Simulation summary

Task: estimate the PBE+D3(BJ) result for MoSSe (space group Imm2).
Answer: energy of formation -0.84 eV/atom

Task: estimate the PBEsol result for Pb2SSe (space group Pmm2) (remark: doubtful: it includes the strain energy of another functional's geometry).
Answer: energy of formation -0.52 eV/atom

Q: What does PET-OMat-S (machine-learned potential) give for W₃ZrN₄ (space group C2/m)?
A: The energy of formation is -0.39 eV/atom.

Task: estimate the PBEsol result for Ni₂PF (space group R3̄m).
Answer: energy of formation -0.70 eV/atom

Q: What does LDA give for GaAlN2 (space group R3m)?
A: The energy of formation is -0.56 eV/atom.

Task: estimate the PBE+U result for Cu3V2O8 (space group P-1).
Answer: energy of formation -1.67 eV/atom

Task: estimate the WC result for cubic tungsten(VI) oxide.
Answer: energy of formation -2.19 eV/atom
In the lab, WO3 (Pm-3m) shows a formation enthalpy of -2.18 eV/atom (ReO3 type).

Q: What does r2SCAN give for NaAgCl2 (space group P-3m1)?
A: The energy of formation is -1.35 eV/atom.

Task: estimate the SCAN result for K6ZnSe4 (space group P63mc) (remark: doubtful: it includes the strain energy of another functional's geometry).
Answer: energy of formation -1.25 eV/atom

Q: What does PBEsol give for Ag4AsCl (space group R-3m)?
A: The energy of formation is 0.07 eV/atom.

Task: estimate the WC result for MoNi (space group R-3m) (remark: doubtful: it includes the strain energy of another functional's geometry).
Answer: energy of formation 0.20 eV/atom

Q: What does PBEsol give for Ta₂SnCGe₂ (space group I4̄m2)?
A: The energy of formation is 0.30 eV/atom.